Pd₂Mn (Pnma); DFT-PBEsol; E_f: -0.21 eV per atom
YLaCN₂O₂ (P3m1); SevenNet-0 (machine-learned potential); E_f: -2.19 eV per atom
BiCuCa (P4/nmm); DFT-HSE06 (remark: doubtful: it includes the strain energy of another functional's geometry); E_f: -0.60 eV per atom
Ca₄AsSe₂Cl (I4/mmm); DFT-r2SCAN; E_f: -2.13 eV per atom